Computed values

Within r2SCAN+rVV10, KOH·2H2O in Imma, #74 is found to have a density of 1.96 g/cm3, a signed distance to the hull of all other phases (positive above) of -4 meV atom⁻¹ and an atomization energy per atom of 3.61 eV atom⁻¹.
Within r2SCAN+rVV10, the silver iron chromium fluoride AgFeCrF7 in Cmc21, #36 is found to have a density of 4.33 g/cm3, a signed distance to the hull of all other phases (positive above) of 19 meV atom⁻¹ and an atomization energy per atom of 4.34 eV atom⁻¹.
the vanadium antimonide V5Sb4 in I4/m, #87 was studied in r2SCAN, where its density equals 6.68 g/cm3, its signed distance to the hull of all other phases (positive above) equals 65 meV atom⁻¹, its atomization energy per atom equals 3.94 eV atom⁻¹ and its N(EF) equals 0.31 per eV per atom.
Within r2SCAN, CeOs5B3 in Pm is found to have a density of 15.71 g/cm3, a signed distance to the hull of all other phases (positive above) of 244 meV atom⁻¹, an atomization energy per atom of 7.15 eV atom⁻¹ and a N(EF) of 0.67 per eV per atom.
Within r2SCAN, double perovskite Ba2ScSbO6 is found to have a density of 6.42 g/cm3, a signed distance to the hull of all other phases (positive above) of -139 meV atom⁻¹ and an atomization energy per atom of 5.72 eV atom⁻¹. When Ba2ScSbO6 (tetragonal) is measured, the density is 6.54 g/cm³.
the yttrium rhodium silicide YRhSi3 in I4mm, #107 was studied in r2SCAN, where its density equals 5.44 g/cm3, its signed distance to the hull of all other phases (positive above) equals 11 meV atom⁻¹, its atomization energy per atom equals 5.52 eV atom⁻¹ and its N(EF) equals 0.29 per eV per atom.
Within r2SCAN+rVV10, the nickel platinum telluride NiPtTe3 in R-3m, #166 is found to have a density of 9.21 g/cm3, a signed distance to the hull of all other phases (positive above) of 37 meV atom⁻¹, an atomization energy per atom of 4.01 eV atom⁻¹ and a N(EF) of 0.369 per eV per atom.
Within r2SCAN, the strontium germanide SrGe3 in I4/mmm, #139 is found to have a density of 5.57 g/cm3, a signed distance to the hull of all other phases (positive above) of 144 meV atom⁻¹, an atomization energy per atom of 3.64 eV atom⁻¹ and a N(EF) of 0.38 per eV per atom.
Within r2SCAN, the rubidium copper zirconium sulfide RbCuZrS3 in Cmcm, #63 is found to have a density of 4.09 g/cm3, a signed distance to the hull of all other phases (positive above) of -109 meV atom⁻¹ and an atomization energy per atom of 4.69 eV atom⁻¹.
the sodium lithium scandium fluoride NaLi2Sc3F12 in P3, #143 was studied in r2SCAN, where its density equals 3.74 g/cm3 and its atomization energy per atom equals 5.33 eV atom⁻¹.
RbMn4SbP2 in P4mm, #99 was studied in r2SCAN+rVV10, where its density equals 4.64 g/cm3, its signed distance to the hull of all other phases (positive above) equals 51 meV atom⁻¹, its atomization energy per atom equals 3.60 eV atom⁻¹ and its N(EF) equals 0.10 per eV per atom.
Within r2SCAN, KNaTi2O5 in Cmme is found to have a density of 3.05 g/cm3, a signed distance to the hull of all other phases (positive above) of 72 meV atom⁻¹ and an atomization energy per atom of 5.68 eV atom⁻¹.
Within r2SCAN+rVV10, the cesium titanium fluoride CsTiF4 in Pmma, #51 is found to have a density of 4.21 g/cm3, a signed distance to the hull of all other phases (positive above) of -32 meV atom⁻¹ and an atomization energy per atom of 5.11 eV atom⁻¹.
Within r2SCAN, the potassium vanadium oxide KVO2 in I-42d, #122 is found to have a density of 3.27 g/cm3, an atomization energy per atom of 5.04 eV atom⁻¹ and a N(EF) of 0.018 per eV per atom.
Within r2SCAN, VW2CP in Cmcm is found to have a density of 12.45 g/cm3, a signed distance to the hull of all other phases (positive above) of 140 meV atom⁻¹, an atomization energy per atom of 6.62 eV atom⁻¹ and a N(EF) of 0.67 per eV per atom.
ScRh3B in P63/mmc was studied in r2SCAN, where its density equals 8.88 g/cm3, its signed distance to the hull of all other phases (positive above) equals 35 meV atom⁻¹, its atomization energy per atom equals 6.07 eV atom⁻¹ and its N(EF) equals 0.70 per eV per atom.